With DFT (PBEsol), we obtain for TiW3 (space group Fm-3m, No. 225) (in the unit cell of W3Mo) a λ of 0.346 and an electron mean free path at 300 K of 10.10 nm. Calculations on WMoAl2 (space group Pmmm) with DFT (PBEsol) (remark: doubtful) yield a mean magnitude of the group velocity on the Fermi surface of 5.874 10⁵ m/s. Calculations on ordered ScSe0.5S0.5 (space group R-3m, No. 166) with SCAN yield a DOS within ~0.2 eV of EF of 0.490 states/eV per atom and a mean magnitude of the group velocity on the Fermi surface of 4.209 10⁵ m/s. With DFT (PBEsol), we obtain for SnIn2CdO6 (space group R3, No. 146) (uniaxially strained by +1.5% along [1-100]) a min. optical phonon freq. at Γ (imag. as negative) of 100.1 1/cm. With r2SCAN meta-GGA, we obtain for ordered Ba1.5Sr0.5Zn0.5Cd0.5 (space group Amm2, No. 38) a ΔHf of -0.19 eV per atom. With PBEsol+U, we obtain for Cu2LuLaO2Se2 (space group P4mm, No. 99) (+1% (100) biaxial strain) a computed band gap of 1.13 eV. With r2SCAN meta-GGA, we obtain for RhZrHf2 (space group P4/mmm, No. 123) an a-axis length of 3.279 Å, a unit-cell parameter c of 7.353 Å, a theoretical density of 11.58 g/cc and an average nearest-neighbor distance ⟨dNN⟩ of 2.890 Å. Calculations on Na2AsPS4 (space group P1, No. 1) with r2SCAN meta-GGA yield an electron band mass of 0.71 m_e.